Computed values

IrPt₄Pd₃ (space group No. 12), neutral missing palladium atom (next to 4 Pd and 8 Pt), 32-atom cell, from the pure elements / PBEsol / formation energy 1.27 eV
SrPd₄Al₈ (space group No. 12), neutral missing aluminum atom (10-fold site), 26-atom cell, from the pure elements / r2SCAN+rVV10+SOC / formation energy 1.96 eV
FeCoPt₂ (space group No. 8), neutral missing platinum atom (next to 4 Co, 3 Fe and 5 Pt), 36-atom cell, from the pure elements / PBEsol / formation energy 2.19 eV
Rh₂Cu (space group No. 164), neutral missing copper atom, 27-atom cell, Rh-rich / PBEsol / formation energy 1.87 eV
Ge₃Si₄C₃ (space group No. 8), neutral missing germanium atom (next to 4 Si), 30-atom cell, from the pure elements / MS-B86bl (remark: doubtful: it includes the strain energy of another functional's geometry) / formation energy 0.03 eV
Li₂Cu₂TeO₆ (space group No. 12), neutral missing copper atom, 33-atom cell, from the pure elements / r2SCAN+D3(BJ)-ATM (remark: doubtful: it includes the strain energy of another functional's geometry) / formation energy 2.45 eV
ScRhNi₄ (space group No. 216), neutral missing scandium atom, 24-atom cell, from the pure elements / SCAN+rVV10 (remark: doubtful: it includes the strain energy of another functional's geometry) / formation energy 5.26 eV
Ga3Al4As7 (space group Imm2), neutral As-on-Al antisite (site 1 of 2), 28-atom cell, from the pure elements / HSE06 (remark: doubtful: it includes the strain energy of another functional's geometry) / formation energy 2.81 eV
copper germanium telluride (Cu₂GeTe₃) (space group No. 1), neutral tellurium-on-germanium antisite defect (site 3 of 4), 24-atom cell, from the pure elements / HSE06 (remark: doubtful: it includes the strain energy of another functional's geometry) / formation energy 1.65 eV
Cr4SbSe8 (space group R-3m), neutral H interstitial, 26-atom cell, from the pure elements / PBEsol / formation energy 0.08 eV
VRuCoPt (space group No. 47), neutral platinum-on-vanadium antisite defect, 32-atom cell, from the pure elements / r2SCAN / formation energy 2.16 eV
Y₄CoGa₃ (space group No. 25), neutral missing gallium atom (site 1 of 3), 32-atom cell, from the pure elements / r2SCAN+rVV10 / formation energy 2.25 eV
ZrTi₂N (space group No. 65), neutral missing zirconium atom, 36-atom cell, from the pure elements / HSE06 (remark: doubtful: it includes the strain energy of another functional's geometry) / formation energy 4.96 eV
Ag₂Al (space group No. 8), neutral missing aluminum atom (site 1 of 2), 36-atom cell, Al-rich / TM (remark: doubtful: it includes the strain energy of another functional's geometry) / formation energy 1.27 eV
Mn₂AgAl₃ (space group No. 123), neutral aluminum-on-manganese antisite defect, 24-atom cell, from the pure elements / LDA (remark: doubtful: it includes the strain energy of another functional's geometry) / formation energy 0.38 eV
Cd3Zn5S5Se3 (space group Cm), neutral Cu interstitial, 32-atom cell, from the pure elements / MS-PBEl (remark: doubtful: it includes the strain energy of another functional's geometry) / formation energy 2.66 eV
zirconium nitride (ZrN) (space group No. 139), neutral missing zirconium atom, under +1.6% of biaxial strain in the (001) plane, 32-atom cell, Zr-rich / r2SCAN / formation energy 2.98 eV
MgMoFe₄ (space group No. 216), neutral interstitial hydrogen, 24-atom cell, from the pure elements / SevenNet-l3i5 (machine-learned potential) / formation energy -0.16 eV
CrPtPdNi (space group No. 22), neutral missing nickel atom, 32-atom cell, from the pure elements / SevenNet-0 (machine-learned potential) / formation energy 0.89 eV
Mg₂Cd₂Zn₃O₇ (space group No. 160), neutral missing magnesium atom (site 1 of 2), 42-atom cell, from the pure elements / PET-OMat-S (machine-learned potential) / formation energy 7.70 eV
ordered W₀.₅Mo₁.₅N (space group No. 115), neutral missing molybdenum atom (site 2 of 3), 24-atom cell, from the pure elements / HSE06 (remark: doubtful: it includes the strain energy of another functional's geometry) / formation energy 1.53 eV
SrMoNiP2 (space group I-4m2), neutral Sr vacancy, 25-atom cell, from the pure elements / PET-OMat-S (machine-learned potential) / formation energy 2.53 eV
Hf₄CuZn₃ (space group No. 123), neutral missing zinc atom (site 1 of 2), 32-atom cell, from the pure elements / MACE-MPA-0 (machine-learned potential) / formation energy 1.72 eV
In₄Ga₂P₃Sb₃ (space group No. 1), neutral missing gallium atom (next to 3 P and 1 Sb), 36-atom cell, from the pure elements / PET-OMat-S (machine-learned potential) / formation energy 1.57 eV
ordered Mg₀.₅Hg₀.₅S (space group No. 122), neutral missing mercury atom, 40-atom cell, from the pure elements / PBEsol / formation energy 3.44 eV
Ti₅Cu₂Al₃ (space group No. 2), neutral missing copper atom, 30-atom cell, from the pure elements / HSE06 (remark: doubtful: it includes the strain energy of another functional's geometry) / formation energy 1.98 eV
NaLaTi2O6 (space group Pmn21), neutral Li interstitial, 40-atom cell, from the pure elements / r2SCAN+D3(BJ)-ATM (remark: doubtful: it includes the strain energy of another functional's geometry) / formation energy -0.15 eV
CuTi₄InSe₈ (space group No. 119), neutral missing selenium atom (next to 1 In and 3 Ti), 28-atom cell, from the pure elements / BEEF-vdW (remark: doubtful: it includes the strain energy of another functional's geometry) / formation energy 1.55 eV
Te₃As₄ (space group No. 12), neutral missing arsenic atom (site 3 of 4), 42-atom cell, As-rich / PET-OMAD-S (machine-learned potential) (remark: doubtful: it includes the strain energy of another functional's geometry) / formation energy 1.32 eV
SrRhGeSi2 (space group I4mm), neutral Rh vacancy, 25-atom cell, from the pure elements / optB88-vdW (remark: doubtful: it includes the strain energy of another functional's geometry) / formation energy 2.80 eV
WAl3 (space group Pmm2), neutral W-on-Al antisite (site 1 of 3), 32-atom cell, Al-rich / OFR2 (remark: doubtful: it includes the strain energy of another functional's geometry) / formation energy 1.41 eV
Ti₄VAl₂C₃ (space group No. 160), neutral missing carbon atom (site 2 of 3), 40-atom cell, from the pure elements / SevenNet-0 (machine-learned potential) / formation energy 2.02 eV